Calculated properties

With r2SCAN, we obtain for a neutral missing O atom (site 1 of 3) in GaBiO3 [Pmc2_1, orthorhombic] (30 atoms per supercell, pure elements as reference) a formation energy E_f of 4.6 eV. Calculations on FeZr3 (100) [Cmcm, orthorhombic] (6.5 Å thin film) with r2SCAN yield an average distance from each atom to its closest neighbor of 2.466 angstrom, a film thickness (nucleus to nucleus) of 4.883 angstrom and a shortest nearest-neighbor distance of 2.431 angstrom. With vdW-DF3-opt1, we obtain for CuSc2Ge2 (010) [C2/m, monoclinic] (4.0 Å thin film) a computed energy band gap of 0.0 eV. Calculations on InZn2Ba4 [R-3m, rhombohedral] with HSE06 yield a computed energy band gap of 0.0 eV.